Calculated properties

Crystal	Symmetry	Theory	Result
AgAsO2	C2	r2SCAN meta-GGA	C46 -9.2 GPa
In2GeS4	C2/m	HSE06 with spin–orbit coupling	σ/τ (undoped, 600 K) 0.00016 ×10¹⁸ per Ω m s; σ/τ (undoped, 900 K) 0.012 ×10¹⁸ per Ω m s